Calculated properties

HSE06 run on Bi3ScO6 (space group R-3), substitutional F on the O site, site 18f at 0.02 0.17 0.88 finished: (+1/-1) defect level above the top of the valence band = 2.78 eV, (+1/-1) defect level below the bottom of the conduction band = 0.68 eV
r²SCAN+rVV10 with HSE06 band edges run on beryllium hypophosphite (Be(H2PO2)2) (space group P41212), native H interstitial finished: ZPL energy for hole capture by the -1 charge state = 4.35 eV, dFC (hole capture, initial charge state -1) = 1.18 eV, average phonon energy ⟨ħω⟩ for hole trapping at a defect of charge -1 = 115 meV, ΔEb (classical, nonradiative hole capture, q = -1) = 2.12 eV, Eem (radiative h⁺ capture, initial charge -1) = 3.16 eV, emission linewidth at 300 K for hole capture by the -1 charge state = 0.88 eV
r²SCAN with HSE06 band edges run on Cu2MgSiTeSe3 (space group Cm), missing Te atom (remark: further charges may be stable) finished: number of unpaired electrons in the +2 charge state = 0.00, number of unpaired electrons in the +1 charge state = 1, number of unpaired electrons in the 0 charge state = 0.00
r²SCAN+rVV10 with HSE06 band edges run on Sn2TeS3 (space group C2/m), substitutional F on the S site, site 8j at 0.22 0.25 0.67, in the growth that favours it most (remark: further charges may be stable) finished: formation energy at the VBM for charge state +1 = -0.48 eV
r²SCAN with HSE06 band edges run on Y2ScN3 (space group P-3m1), H interstitial defect finished: (+1/0) defect level above the top of the valence band = 0.99 eV, (+1/0) defect level below the bottom of the conduction band = 0.00 eV
HSE06 run on yttrium oxyfluoride (YOF) (space group Pnma), substitutional C on the O site finished: (+4/+2) defect level above the top of the valence band = 2.82 eV, (+4/+2) defect level below the bottom of the conduction band = 3.84 eV, (+2/+1) defect level above the top of the valence band = 2.87 eV, (+2/+1) defect level below the bottom of the conduction band = 3.79 eV, (-1/-2) defect level above the top of the valence band = 4.26 eV, (-1/-2) defect level below the bottom of the conduction band = 2.39 eV
r2SCAN run on Y5Si0.75In2.25 (space group P63/mcm), chemically disordered alloy finished: formation energy = -0.59 eV/atom
r²SCAN on a learned potential's paths run on C11b tungsten disilicide, migration of the Si vacancy, path: the easiest finished: migration energy ΔEm = 0.70 eV
r2SCAN run on Sc0.75Lu1.25O3 (space group Ia-3), random alloy finished: average volume per atom = 13.1 Å³ per atom
r²SCAN+rVV10 with HSE06 band edges run on CsTmS2 (space group R-3m), interstitial Tm finished: ZPL energy for hole capture by the +2 charge state = 2.11 eV, dFC (hole capture, initial charge state +2) = 0.29 eV, average phonon energy ⟨ħω⟩ for hole trapping at a defect of charge +2 = 31 meV, S (Huang–Rhys, lower bound) for h⁺ capture at q = +2 = 9.1, ΔEb (classical, nonradiative hole capture, q = +2) = 2.91 eV, Eem (radiative h⁺ capture, initial charge +2) = 1.82 eV
HSE06 run on m-hafnium oxide, S–Al defect pair (S_O–Al_Hf) (remark: Al_Hf–S_O(+7) has rearranged away from the named sites; the host may rearrange around Al_Hf–S_O(+7); Al_Hf–S_O(+7) may not be converged; a level of Al_Hf–S_O may be missing) finished: metastable (+7/+6) defect level above the top of the valence band = 1.41 eV, metastable (+7/+6) defect level below the bottom of the conduction band = 4.28 eV
r2SCAN run on (001) Ho2NiSn6 surface (space group Cmmm), terminated by Ho2Sn2 over NiSn4 finished: WF = 3.65 eV
r²SCAN+rVV10 run on (010) BaPd2Bi2 surface (space group P21/m), terminated by BaPd2Bi2 over BaPd2Bi2 finished: Ba surface-atom displacement along the outward normal, referenced to the slab center = -0.04 angstrom, Bi surface-atom displacement along the outward normal, referenced to the slab center = 0.20 angstrom
r²SCAN with HSE06 band edges run on delafossite YCuO2 (space group R-3m), native O interstitial (remark: further charges may be stable) finished: (0/-1) defect level above the top of the valence band = 1.96 eV, (0/-1) defect level below the bottom of the conduction band = 1.95 eV, (-1/-2) defect level above the top of the valence band = 2.66 eV, (-1/-2) defect level below the bottom of the conduction band = 1.26 eV
r2SCAN run on (110) scheelite-type hafnium silicate surface (space group I41/a), terminated by 2 O over HfSi finished: calculated surface bandgap Eg = 4.48 eV
r²SCAN with HSE06 band edges run on SrZr4(PO4)6 (space group R-3), missing O atom, site 18f at 0.0 0.18 0.09, in the growth that favours it most finished: defect formation energy with EF halfway between the VBM and CBM = 1.67 eV